Simulation summary

With r2SCAN+rVV10, we obtain for 1,2,4-triazole adsorbed on amorphous SiO2 with 2.1 OSiMe3 and 2.1 OH per nm² (coverage 0.69 per nm², intact) (remark: not checked against measurements; distant slab atoms move, so it may depend on the cell's size; one small patch, and a learned potential made the glass; the surface is metastable, as it has a lower form) an adsorption energy (negative if bound) of -0.81 eV.